Calculated properties

At the DFT-HSE06 level, the (11-20) surface plane of C2CrTaV in R3m (4.5 Å film) shows a density of electronic states g(E) within roughly 0.2 eV on either side of the Fermi level of 0.348 states/eV per atom.

At the DFT-r2SCAN level, a neutral Si-on-Ge antisite defect in GeNiPt5Si2 in C2 (36-atom cell, from the pure elements) shows a defect formation energy of -0.86 eV.

At the DFT-PBEsol level, MnPdTe4 in P2/m shows a volume of 23.9 Å^3/atom.

According to HSE12s, MgPPd3 in P21/m has a calculated band gap of 0.00 eV.